Simulation summary

Calculations on In1 Mg1 in P4/mmm with r²SCAN (remark: not checked against measurements) yield a squared Drude plasma energy (along a) of 97.6 eV² and a squared Drude plasma energy (along c) of 83.7 eV². With GGA-PBEsol, we obtain for Ti2InC MAX phase (remark: not checked against measurements) a squared Drude plasma energy (along a) of 17.2 eV² and a squared Drude plasma energy (along c) of 3.38 eV². With GGA-PBEsol, we obtain for α-Al (remark: not checked against measurements) a squared Drude plasma energy of 155 eV². With r2SCAN + SOC, we obtain for YCo2Si2 in I4/mmm (remark: not checked against measurements) a squared Drude plasma energy (along a) of 11.9 eV² and a squared Drude plasma energy (along c) of 26.0 eV². With GGA-PBEsol, we obtain for C15 Al2Sc (remark: not checked against measurements) a squared Drude plasma energy of 15.7 eV². With r²SCAN, we obtain for Al8 Mo3 in C2/m (remark: not checked against measurements; it has a gap in HSE06, so may be no metal) a squared Drude plasma energy (xx, along a) of 0.226 eV², a squared Drude plasma energy (yy, along b) of 0.117 eV² and a squared Drude plasma energy (zz) of 0.235 eV². Calculations on Nb in Im-3m with GGA-PBEsol (remark: not checked against measurements) yield a squared Drude plasma energy of 88.7 eV². With r²SCAN, we obtain for Ni3 Si1 in Pm-3m (remark: not checked against measurements) a squared Drude plasma energy of 3.88 eV². Calculations on CsCl-type RhAl with RPBE (remark: not checked against measurements) yield a squared Drude plasma energy of 23.2 eV². Calculations on hexagonal MgB2 with GGA-PBEsol (remark: not checked against measurements) yield a squared Drude plasma energy (along a) of 52.4 eV² and a squared Drude plasma energy (along c) of 47.2 eV². With r²SCAN, we obtain for Hf1 Rh3 in Pm-3m (remark: not checked against measurements) a squared Drude plasma energy of 37.9 eV². Calculations on Al1 Os1 in Pm-3m with r2SCAN + SOC (remark: not checked against measurements) yield a squared Drude plasma energy of 62.8 eV². Calculations on CsCl-type LiAg in Pm-3m with r2SCAN + SOC (remark: not checked against measurements) yield a squared Drude plasma energy of 58.9 eV². Calculations on Ag2 Al1 Sc1 in Fm-3m with r2SCAN + SOC (remark: not checked against measurements) yield a squared Drude plasma energy of 23.5 eV². With GGA-PBEsol, we obtain for NiSi in Pmmn (with the a axis shorter than b) (remark: not checked against measurements) a squared Drude plasma energy (along a) of 24.6 eV², a squared Drude plasma energy (along b) of 23.3 eV² and a squared Drude plasma energy (along c) of 29.7 eV². Calculations on B19 WIr in Pmma with GGA-PBEsol (remark: not checked against measurements) yield a squared Drude plasma energy (along a) of 46.1 eV², a squared Drude plasma energy (along b) of 48.6 eV² and a squared Drude plasma energy (along c) of 39.0 eV². Calculations on Cr2 Ti1 in Fd-3m with RPBE (remark: not checked against measurements) yield a squared Drude plasma energy of 15.6 eV². With r2SCAN + SOC, we obtain for N1 Re3 in P-6m2 (remark: not checked against measurements) a squared Drude plasma energy (along a) of 31.4 eV² and a squared Drude plasma energy (along c) of 47.9 eV². With r²SCAN, we obtain for Ni3 Sb1 in Pmmn (in the setting with a < b) (remark: not checked against measurements) a squared Drude plasma energy (along a) of 33.8 eV², a squared Drude plasma energy (along b) of 17.9 eV² and a squared Drude plasma energy (along c) of 24.9 eV². Calculations on In1 Ir1 Li2 in F-43m with GGA-PBEsol (remark: not checked against measurements) yield a squared Drude plasma energy of 36.8 eV². With GGA-PBEsol, we obtain for N1 Ta2 in P-3m1 (remark: not checked against measurements) a squared Drude plasma energy (along a) of 32.1 eV² and a squared Drude plasma energy (along c) of 48.7 eV². With r²SCAN, we obtain for hcp Os (remark: not checked against measurements) a squared Drude plasma energy (along a) of 65.3 eV² and a squared Drude plasma energy (along c) of 91.8 eV². Calculations on Ag1 Al1 Li2 in F-43m with r²SCAN (remark: not checked against measurements) yield a squared Drude plasma energy of 60.8 eV². With r2SCAN + SOC, we obtain for rock salt YS in Fm-3m (remark: not checked against measurements) a squared Drude plasma energy of 47.4 eV².